DFT results

Within HSE06 hybrid DFT, Al2PtPd (P4/mmm, no. 123) (on the lattice of Mg2PtPd) is found to have a density of states N(E) averaged over approximately E_F ± 0.2 eV of 0.342 states/eV per atom and an average Fermi velocity of 8.799 10⁵ m/s.

Within PET-MAD-S 1.6 (machine-learned potential), InAlSe3 (Cc, no. 9) is found to have a formation enthalpy of -0.85 eV per atom.

Pb4CdSTe4 (R-3m, no. 166) (-0.8% biaxial strain in the (0001) plane) was studied in r2SCAN meta-GGA, where its average volume per atom equals 31.4 Å³ per atom.

Within DFT (PBEsol), Ta4Mo5 (P-3m1) is found to have a K_0 of 250 GPa.

CsK3Se2 (P-4m2) was studied in PET-MAD-S 1.6 (machine-learned potential), where its C44 equals 3.43 GPa, its Poisson's ratio (Voigt–Reuss–Hill average) equals 0.342, its longitudinal sound speed in the polycrystalline material equals 2.890 km s⁻¹, its transverse acoustic velocity v_T in polycrystalline form equals 1.418 km s⁻¹ and its Θ_D (elastic) equals 137.5 K.

MgScGe2 (P4/mmm, no. 123) was studied in r2SCAN meta-GGA, where its density of states N(E) averaged over approximately E_F ± 0.2 eV equals 0.436 states/eV per atom, its ħω_p (directional average) equals 7.034 eV, its ab-plane unscreened plasma frequency equals 7.628 eV, its ħω_p,c equals 5.660 eV, its ρ_0λ averaged over transport directions equals 9.388 10⁻¹⁶ Ω m² and its basal-plane resistivity scaling figure of merit (ρ_0λ) equals 8.218 10⁻¹⁶ Ω m².

Ga4BAs5 (R3m, no. 160) (+1% uniaxial strain along [11-20]) was studied in MACE-MPA-0 (machine-learned potential), where its strain energy per atom equals 0.629 meV per atom and its uniaxial stress (tension positive) equals 0.925 GPa.

Within PET-OMat-S (machine-learned potential), CaSn2Sb (P4/mmm, no. 123) (-4.5% biaxial strain in the (001) plane, other dimensions held) (remark: without LO-TO splitting) is found to have a maximum zone-center phonon frequency (no LO-TO splitting) of 194 1/cm.

Within r2SCAN meta-GGA, PoAlGaS4 (I-4, no. 82) is found to have a formation enthalpy of -0.78 eV per atom.

Within HSE06 hybrid DFT, AgCuSi (F-43m, no. 216) is found to have a calculated electronic band gap of 0.00 eV.

AlBNP (Pmm2) (+2.4% uniaxial strain along [001], other dimensions held) was studied in r2SCAN meta-GGA, where its calculated electronic band gap equals 0.00 eV.

Within r2SCAN+D3(BJ)-ATM, Ti2Pt2GeSn (R3m, no. 160) is found to have a static k value of 23.2.

HfPtNi2 (P4/mmm) was studied in HSE12s, where its wavenumber of the lowest-lying optical phonon at the Brillouin zone centre (negative if imaginary) equals 104.5 1/cm.

Within r2SCAN+D4, K2NiF4-type Ca2SiO4 (I4/mmm) (+2.4% uniaxial strain along [110], other dimensions held) (remark: without LO-TO splitting) is found to have a maximum zone-center phonon frequency (no LO-TO splitting) of 722 1/cm.

Within HSE06 hybrid DFT, Lu2RuNi3 (R-3m, no. 166) (-2.4% biaxial strain in the (10-10) plane) is found to have an average volume per atom of 14.8 Å³ per atom.

Within r2SCAN+D3(BJ), LiInSSe (I212121, no. 24) (+3% uniaxial strain along [100]) (remark: without LO-TO splitting) is found to have a maximum zone-center phonon frequency (no LO-TO splitting) of 363 1/cm.

Within rev-vdW-DF2, Zn2TiGeO6 (R3, no. 146) is found to have an average volume per atom of 10.1 Å³ per atom.

Within DFT (PBEsol), KLiO (Cmce, no. 64) is found to have a wavenumber of the lowest-lying optical phonon at the Brillouin zone centre (negative if imaginary) of -25.91 1/cm.

WFe2 (Fd-3m, no. 227) was studied in HSE06 hybrid DFT, where its wavenumber of the lowest-lying optical phonon at the Brillouin zone centre (negative if imaginary) equals 140.0 1/cm.

BeHgGeS4 (I-4) (on the lattice of BeHgGeSe4) was studied in DFT (PBEsol) (remark: without LO-TO splitting), where its maximum zone-center phonon frequency (no LO-TO splitting) equals 467 1/cm.

SrCuSF (P4/nmm, no. 129) was studied in BEEF-vdW, where its formation enthalpy equals -2.17 eV per atom.

GaPOS3 (P1, no. 1) (+1.2% uniaxial strain along [001]) was studied in r2SCAN+rVV10, where its strain energy per atom equals 0.290 meV per atom and its uniaxial stress (tension positive) equals 0.379 GPa.

Sr2Ru4Si3Ge (Amm2, no. 38) (at 10 GPa) was studied in MACE-MPA-0 (machine-learned potential), where its average volume per atom equals 17.2 Å³ per atom.

ordered Sr0.75Ca0.25Br2 (I4/mmm, no. 139) (+1.5% uniaxial strain along [001]) was studied in HSE06 hybrid DFT, where its calculated direct gap E_g,dir equals 5.217 eV, its strain energy per atom equals 1.345 meV per atom and its uniaxial stress (tension positive) equals 0.859 GPa.